Simulation summary

InGa₂N₃ in Cm, no. 8, Cm site ordering, fraction of unlike pairs = 44%
functional: optB88-vdW
remark: doubtful: it includes the strain energy of another functional's geometry
energy relative to the Cm order with 50% unlike pairs: 19.15 meV/atom

MgZn2O3 in Cm, Cm order with 39% unlike pairs
functional: rigid-ion Morse (force field)
energy relative to the Cm order with 50% unlike pairs: 0.498 meV/atom